Simulation summary

Formula  Case  Theory  Remark  Defect-induced initial-state ΔEB(Ge 2p) for one atom at a distance of 4.3 Å from the defect center [eV]  Defect-induced Si 2p BE shift without final-state effects (mean of 5 atoms 4.4 Å from the defect center) [eV]
Si pseudomorphically strained on Si0.75Ge0.25(001)  interstitial H (charge -1; 7.7 Å into the Si0.75Ge0.25 from the interface; nearest its centre are H at 0.0 Å, Si at 1.7 Å and Si at 2.4 Å) in a stack  PBEsol on HSE06 geometries  atoms' shifts narrowly missed their lab check; one small model of the interface  -0.56  -0.21